Calculated properties

Formula, Symmetry, System, Theory, Remark, Result, observed
Y8CSe3S4, No. 166, "neutral Y self-interstitial, calculated in a cell of 32 atoms", DFT (PBEsol), -, density of states within about 0.4 eV of the Fermi energy 0.407 states/eV per atom, -
magnesium carbonate, No. 150, "neutral C self-interstitial, calculated in a cell of 45 atoms", HSE06 hybrid DFT, -, theoretical maximum gap around the Fermi energy 3.675 eV; theoretical energy gap between occupied and unoccupied states 3.675 eV, -
LiLuRhSb (lithium lutetium rhodium antimonide), No. 44, -, r2SCAN meta-GGA, -, Voigt–Reuss–Hill shear modulus 56.99 GPa; polycrystalline Young's modulus (Hill) 145.9 GPa; Poisson's ratio (Hill) 0.280; aggregate compressional wave velocity VP 4.385 km/s; aggregate shear-wave velocity VS 2.425 km/s; Debye temperature (elastic) 310.3 K, -
intermetallic Ba3Sn2, No. 96, -, r2SCAN meta-GGA, -, volume 40.1 A^3/atom, -
HRhS2, Pmn21, "sheet, 1 layer", DFT-LDA, doubtful, CBM effective mass 0.16 m0, -
γ-copper(I) iodide, No. 216, "(110) surface plane, d_slab = 10.5 Å", DFT (PBEsol), -, CBM depth below vacuum 3.03 eV, CuI (F-43m): electron affinity 3 eV
intermetallic Y4Au3Zn, No. 123, -, r2SCAN meta-GGA, -, theoretical electronic band gap 0.00 eV, -
Rh6Sn6SbS5, No. 2, intermediate pair, DFT (PBEsol), doubtful, defect–defect interaction energy (negative if attractive) 0.143 eV, -
BaLaNO, No. 160, -, r²SCAN+rVV10, -, volume 19.7 A^3/atom, -
Hf2MoPtSi2 (hafnium molybdenum platinum silicide), No. 26, -, HSE06 hybrid DFT, -, density of states within about 0.4 eV of the Fermi energy 0.497 states/eV per atom, -
TiMo2S3Se3, Cm, "sheet, 1 layer", rMS-RPBEl, doubtful, CBM depth below vacuum 5.38 eV, -
Cd6S5Se, No. 21, -, SG4, -, volume 25.4 A^3/atom, -
intermetallic Ag5Cu, No. 164, "Cu-site Pt, 1 of 4 replaced", TM, -, density of states within about 0.4 eV of the Fermi energy 0.276 states/eV per atom, -
Co3Ga3Ge (cobalt gallium germanide), No. 166, "neutral Ga on the Co site, calculated in a cell of 28 atoms", HSE06 hybrid DFT, -, density of states within about 0.4 eV of the Fermi energy 0.243 states/eV per atom; spin polarization P close to the Fermi level 1.45 %; cell spin magnetic moment 9.342 Bohr magnetons; max. atomic spin moment ms 1.093 Bohr magnetons, -
MgCuSiO4, No. 74, -, r2SCAN meta-GGA, -, volume 9.6 A^3/atom, -
L12 Cu3Zn, -, "(111) surface plane, d_slab = 4.2 Å", HSE06 hybrid DFT, doubtful, workfunction 4.33 eV, -
CaFeCoC2, I-4m2, -, r2SCAN meta-GGA, -, formation enthalpy -0.07 eV/atom, -
SrPb3S4, Cmmm, "neutral Sr vacancy, 32-atom cell, from the pure elements", SOGGA, doubtful: it includes the strain energy of another functional's geometry, defect formation enthalpy ΔHf 6.11 eV, -
Sc3Zr3MnBiSb, No. 174, -, r2SCAN meta-GGA, -, "density of states within about 0.4 eV of the Fermi energy 0.819 states/eV per atom; spin polarization P close to the Fermi level 35.24 %; max. atomic spin moment ms 2.976 Bohr magnetons; E_mix (ref. Sc3Zr3MnSb2 and Sc3Zr3MnBi2, both P-62m) 0.227 meV/atom", -
intermetallic CoNiCu2, No. 187, "(11-20) surface plane, d_slab = 3.7 Å", HISS, -, density of states within about 0.2 eV of the Fermi energy 0.216 states/eV per atom; spin polarization P close to the Fermi level -11.82 %, -
intermetallic Cu5Pd3Sn3, No. 8, -, HSE06 hybrid DFT, doubtful: the cell and its end members may not have kept one structure, "E_mix (ref. Pd8Sn3 and Cu8Sn3, both C2/m) -79.31 meV/atom", -
intermetallic ZrTi4Fe5, No. 123, -, r2SCAN meta-GGA, -, volume 13.3 A^3/atom, -
Ta6Nb5, C2/m, "(100) surface, 5.9 Å film", r2SCAN meta-GGA, -, theoretical electronic band gap 0.00 eV, -
intermetallic Pd3Au2AgSn6, No. 12, "(100) surface plane, d_slab = 6.6 Å", PET-OMat-S (machine-learned potential), -, surface energy γ 0.68 J/m², -